{"compound": "NaSi2N3", "space_group": "Cmc2_1, #36", "method": "r2SCAN meta-GGA", "mean Bader basin volume (Na) [Å³]": 7.8, "mean Bader basin volume (Si) [Å³]": 3.2, "mean Bader basin volume (N) [Å³]": 16.4}
{"compound": "Zr2CuGa2", "space_group": "P4/mbm, #127", "method": "r2SCAN meta-GGA", "mean Bader basin volume (Zr) [Å³]": 16.0, "mean Bader basin volume (Cu) [Å³]": 17.8, "mean Bader basin volume (Ga) [Å³]": 19.0}
{"compound": "Na2SnF4", "space_group": "C2/c, #15", "method": "r2SCAN meta-GGA", "mean Bader basin volume (Na) [Å³]": 8.9, "mean Bader basin volume (Sn) [Å³]": 24.3, "mean Bader basin volume (F) [Å³]": 16.1}
{"compound": "Ba4AuP2", "space_group": "Imma, #74", "method": "r²SCAN+rVV10", "mean Bader basin volume (Ba) [Å³]": 36.0, "mean Bader basin volume (Au) [Å³]": 47.2, "mean Bader basin volume (P) [Å³]": 43.7}
{"compound": "CsKPuBr6", "space_group": "Cc, #9", "method": "r²SCAN+U", "mean Bader basin volume (Cs) [Å³]": 39.4, "mean Bader basin volume (K) [Å³]": 25.2, "mean Bader basin volume (Pu) [Å³]": 19.1, "mean Bader basin volume (Br) [Å³]": 42.0}
{"compound": "BaCa2ZnSe4", "space_group": "Cmcm, #63", "method": "r²SCAN+rVV10", "mean Bader basin volume (Ba) [Å³]": 27.6, "mean Bader basin volume (Ca) [Å³]": 13.8, "mean Bader basin volume (Zn) [Å³]": 13.9, "mean Bader basin volume (Se) [Å³]": 36.6}
{"compound": "CuZn(OH)3Cl", "space_group": "P2_1/m, #11", "method": "r²SCAN+U+rVV10", "mean Bader basin volume (Cu) [Å³]": 9.6, "mean Bader basin volume (Zn) [Å³]": 9.4, "mean Bader basin volume (O) [Å³]": 13.8, "mean Bader basin volume (H) [Å³]": 2.7, "mean Bader basin volume (Cl) [Å³]": 28.9}
{"compound": "Tb3Pt2Ga9", "space_group": "Immm, #71", "method": "r2SCAN meta-GGA", "mean Bader basin volume (Tb) [Å³]": 17.3, "mean Bader basin volume (Pt) [Å³]": 23.2, "mean Bader basin volume (Ga) [Å³]": 17.5}
{"compound": "Ti8Nb", "space_group": "I4/mmm, #139", "method": "r2SCAN meta-GGA", "mean Bader basin volume (Ti) [Å³]": 16.1, "mean Bader basin volume (Nb) [Å³]": 27.9}
{"compound": "Rb2Cd(CO3)2", "space_group": "R-3m, #166", "method": "r2SCAN meta-GGA", "mean Bader basin volume (Rb) [Å³]": 22.9, "mean Bader basin volume (Cd) [Å³]": 14.3, "mean Bader basin volume (C) [Å³]": 3.4, "mean Bader basin volume (O) [Å³]": 15.0}
{"compound": "Hf4InGaC2", "space_group": "P-6m2, #187", "method": "r2SCAN meta-GGA", "mean Bader basin volume (Hf) [Å³]": 13.9, "mean Bader basin volume (In) [Å³]": 27.4, "mean Bader basin volume (Ga) [Å³]": 23.9, "mean Bader basin volume (C) [Å³]": 14.1}
{"compound": "α-LiNH2", "method": "r2SCAN meta-GGA", "mean Bader basin volume (Li) [Å³]": 3.2, "mean Bader basin volume (N) [Å³]": 19.6, "mean Bader basin volume (H) [Å³]": 4.2}
{"compound": "YCu2O4", "space_group": "I4_1/a, #88", "method": "r2SCAN meta-GGA", "mean Bader basin volume (Y) [Å³]": 11.8, "mean Bader basin volume (Cu) [Å³]": 9.2, "mean Bader basin volume (O) [Å³]": 11.4}
{"compound": "C10H4O9Sr2", "space_group": "C2/c, #15", "method": "r²SCAN+rVV10", "mean Bader basin volume (Sr) [Å³]": 16.6, "mean Bader basin volume (H) [Å³]": 3.6, "mean Bader basin volume (C) [Å³]": 7.6, "mean Bader basin volume (O) [Å³]": 15.5}
{"compound": "La8Zr", "space_group": "I4/mmm, #139", "method": "r2SCAN meta-GGA", "mean Bader basin volume (La) [Å³]": 34.7, "mean Bader basin volume (Zr) [Å³]": 37.1}
{"compound": "Zr6IrPd", "space_group": "I4/mmm", "method": "r2SCAN meta-GGA", "mean Bader basin volume (Zr) [Å³]": 19.0, "mean Bader basin volume (Ir) [Å³]": 26.3, "mean Bader basin volume (Pd) [Å³]": 21.9}
{"compound": "Sr2Pt2Al", "space_group": "Fdd2, #43", "method": "r2SCAN meta-GGA", "mean Bader basin volume (Sr) [Å³]": 19.6, "mean Bader basin volume (Pt) [Å³]": 33.5, "mean Bader basin volume (Al) [Å³]": 14.3}
{"compound": "Sc3Ni6Ge2", "space_group": "Im-3m, #229", "method": "r2SCAN meta-GGA", "mean Bader basin volume (Sc) [Å³]": 12.1, "mean Bader basin volume (Ni) [Å³]": 13.1, "mean Bader basin volume (Ge) [Å³]": 18.6}
{"compound": "Sr3Au2Zn4", "space_group": "C2/m, #12", "method": "r2SCAN meta-GGA", "mean Bader basin volume (Sr) [Å³]": 20.1, "mean Bader basin volume (Au) [Å³]": 33.9, "mean Bader basin volume (Zn) [Å³]": 24.3}
{"compound": "C11b FeAl2", "method": "r2SCAN meta-GGA", "mean Bader basin volume (Fe) [Å³]": 21.4, "mean Bader basin volume (Al) [Å³]": 8.2}
{"compound": "Co5Pt4", "space_group": "I4/mmm, #139", "method": "r2SCAN meta-GGA", "mean Bader basin volume (Co) [Å³]": 10.1, "mean Bader basin volume (Pt) [Å³]": 16.7}
{"compound": "PdSnSe4", "space_group": "C2/m, #12", "method": "r²SCAN+rVV10", "mean Bader basin volume (Pd) [Å³]": 15.5, "mean Bader basin volume (Sn) [Å³]": 16.6, "mean Bader basin volume (Se) [Å³]": 27.0}
{"compound": "TiNiP", "space_group": "P-62m, #189", "method": "r2SCAN meta-GGA", "mean Bader basin volume (Ti) [Å³]": 9.4, "mean Bader basin volume (Ni) [Å³]": 11.4, "mean Bader basin volume (P) [Å³]": 16.3}
{"compound": "BaCa2ZnO4", "space_group": "Cmcm", "method": "r2SCAN meta-GGA", "mean Bader basin volume (Ba) [Å³]": 23.0, "mean Bader basin volume (Ca) [Å³]": 11.8, "mean Bader basin volume (Zn) [Å³]": 10.1, "mean Bader basin volume (O) [Å³]": 15.6}
{"compound": "Ba3Ir2NbO9", "space_group": "P63/mmc", "method": "r2SCAN meta-GGA", "mean Bader basin volume (Ba) [Å³]": 21.6, "mean Bader basin volume (Ir) [Å³]": 12.2, "mean Bader basin volume (Nb) [Å³]": 8.9, "mean Bader basin volume (O) [Å³]": 12.0}
{"compound": "C12H8Br2N2O2", "space_group": "P21/c", "method": "r²SCAN+rVV10", "mean Bader basin volume (C) [Å³]": 10.5, "mean Bader basin volume (H) [Å³]": 6.2, "mean Bader basin volume (O) [Å³]": 15.8, "mean Bader basin volume (N) [Å³]": 7.6, "mean Bader basin volume (Br) [Å³]": 35.1}
{"compound": "TaCoZn", "space_group": "Cmcm, #63", "method": "r2SCAN meta-GGA", "mean Bader basin volume (Ta) [Å³]": 14.3, "mean Bader basin volume (Co) [Å³]": 14.4, "mean Bader basin volume (Zn) [Å³]": 12.4}
{"compound": "ZrNiSn", "space_group": "P6_3mc, #186", "method": "r2SCAN meta-GGA", "mean Bader basin volume (Zr) [Å³]": 15.1, "mean Bader basin volume (Ni) [Å³]": 16.8, "mean Bader basin volume (Sn) [Å³]": 23.6}
{"compound": "Sr3In2Ga2", "space_group": "C2/m, #12", "method": "r2SCAN meta-GGA", "mean Bader basin volume (Sr) [Å³]": 22.5, "mean Bader basin volume (In) [Å³]": 45.1, "mean Bader basin volume (Ga) [Å³]": 30.0}
{"compound": "CaAg4In4", "space_group": "I4/m, #87", "method": "r2SCAN meta-GGA", "mean Bader basin volume (Ca) [Å³]": 14.9, "mean Bader basin volume (Ag) [Å³]": 23.7, "mean Bader basin volume (In) [Å³]": 24.5}
{"compound": "Sc6CuZn5", "space_group": "Cmmm, #65", "method": "r2SCAN meta-GGA", "mean Bader basin volume (Sc) [Å³]": 12.2, "mean Bader basin volume (Cu) [Å³]": 23.9, "mean Bader basin volume (Zn) [Å³]": 24.4}
{"compound": "La8IrCu2", "space_group": "C2/m, #12", "method": "r2SCAN meta-GGA", "mean Bader basin volume (La) [Å³]": 33.0, "mean Bader basin volume (Ir) [Å³]": 32.9, "mean Bader basin volume (Cu) [Å³]": 28.9}